First-principles data

Formula, Symmetry, Case, Theory, Average displacement of first-nearest-neighbor atoms away from the defect site [Å], Maximum atomic displacement in the host lattice [Å]
WIr7, Fm-3m, "neutral W vacancy, 32-atom cell", r²SCAN, 0.013, 0.013
Al4Hf2ZrC6, R3m, "neutral Zr-on-Hf antisite (site 1 of 2), 52-atom cell", r²SCAN, 0.014, 0.014
SrCaNi4Sn2, P-6m2, "neutral Ni vacancy (7-fold site), 32-atom cell", r²SCAN, -0.015, 0.130
NiAgCu2, "P4/mmm, tetragonal", "neutral Ni-on-Cu antisite defect, supercell size: 32 atoms", r²SCAN, -0.010, 0.013
W2Mo2STe7, "P3m1, trigonal", "neutral Te-site vacancy (site 6 of 7), supercell size: 36 atoms", r2SCAN+rVV10, 0.482, 1.753
In4Al3P6As, P1, "neutral In vacancy (site 1 of 4), 28-atom cell", r²SCAN, -0.447, 0.795
braggite (PdPt3S4), -, "neutral Pd-on-S antisite defect, supercell size: 32 atoms", r²SCAN, 0.114, 0.178
CsAgSe4, "P2_12_12_1, orthorhombic", "neutral Se-site vacancy (next to 2 Ag and 1 Se), supercell size: 24 atoms", r²SCAN, -0.570, 2.182
Nb3Ni5Sb5, "C2, monoclinic", "neutral Ni-on-Sb antisite defect (site 2 of 3), supercell size: 26 atoms", r²SCAN, -0.010, 0.126
TaMo2CN2, "P-6m2, hexagonal", "neutral Mo-site vacancy, supercell size: 24 atoms", r²SCAN, 0.055, 0.124
Ti2NbCo3, "Imma, orthorhombic", "neutral Ti-on-Nb antisite defect, supercell size: 24 atoms", r²SCAN, -0.019, 0.161
PbRu2ZrO6, "R3, rhombohedral", "neutral Zr-site vacancy, supercell size: 40 atoms", r²SCAN, 0.344, 0.440